DFT results

Calculations on L12 Ni3Sn with LDA yield a density of states within about 0.2 eV of the Fermi level of 0.701 states/eV per atom and a mean Fermi velocity of 1.482 10⁵ m/s. With r²SCAN, we obtain for La2Mg2Pd (I4/mmm) (-1.5% (001) biaxial strain) a lowest optical phonon at the zone centre (negative if imaginary) of 51.03 cm⁻¹. Calculations on NZnZr2 (R-3m) with r²SCAN yield a formation energy of -1.09 eV per atom. Calculations on LaYO3 (P-6m2) with HSE06 yield a volume of 20.5 Å³ per atom. With r²SCAN, we obtain for hexagonal gallium nitride a lattice constant a of 3.183 Å, a lattice constant c of 5.184 Å, a density of 6.114 g/cm³, a mean distance to the nearest neighbour of 1.946 Å and a mean distance from N to its 4 nearest neighbours of 1.947 Å. Measurements on it find a = 3.19, c = 5.18 Å (2H) and a density of 6.15 g/cm³ (298 K). With r²SCAN+rVV10, we obtain for CsRbHgF6 (P3m1) (remark: doubtful: it includes the strain energy of another functional's geometry) a formation energy of -1.99 eV per atom. Calculations on Br6HgInK (P312) with PBEsol+D3(BJ) yield a mean electron effective mass of 0.45 electron masses. Calculations on AgIr2La2 (Immm) with rev-vdW-DF2 yield a density of states within about 0.2 eV of the Fermi level of 0.658 states/eV per atom. Calculations on AlBN2 (R3m) (+1% (0001) biaxial strain) with SOGGA11 yield an energy relative to the unstrained cell of 2.793 meV/atom and a mean in-plane stress, positive in tension of 5.737 GPa. With r²SCAN, we obtain for CaO (P63/mmc) a calculated smallest direct gap of 3.967 eV. When CaO (NaCl structure, Fm-3m) is measured, the smallest direct gap is 6.88 eV (2 K, at X). Calculations on Li2NbO6Ta (Amm2) (-0.5% (001) biaxial strain) with revPBE0+SOC yield a calculated smallest direct gap of 5.889 eV. Calculations on BaMnWO6 (P312) (-1% uniaxial strain along [11-20]) with LAK yield a net magnetic moment of 0.33 μB per atom. With SevenNet-l3i5 (machine-learned potential), we obtain for Mo5Nb4Ta2W (Cm) a bulk modulus of 225 GPa. With DD-r²SCANH, we obtain for AgKO4Zn3 (Cm) (+1.6% (010) biaxial strain) a calculated band gap of 2.37 eV. Calculations on Bi4CdSr4Zn (Cm) with PBE0 yield a calculated smallest direct gap of 0.930 eV. With PBEsol, we obtain for AlGaY2 (P4/mmm) a lowest optical phonon at the zone centre (negative if imaginary) of 111.5 cm⁻¹, a resistivity from phonons at 300 K (in the basal plane) of 20.76 μΩ cm, a resistivity from phonons at 300 K (along c) of 21.00 μΩ cm, an electron-phonon coupling constant λ of 0.233 and an electrons' mean free path at 300 K of 10.94 nm.